Computed values

- monoclinic Cd3Hg3Se2Te3S (Cm): PET-OMAD-S (machine-learned potential) enthalpy of formation -0.31 eV/atom
- tetragonal HfZrZn2 (P4/mmm): PBEsol enthalpy of formation -0.26 eV/atom
- cubic ZnY3N (Pm-3m): LDA enthalpy of formation -0.97 eV/atom
- cubic NaRa2O6Br (Fm-3m): LDA (remark: doubtful: it includes the strain energy of another functional's geometry) enthalpy of formation -1.78 eV/atom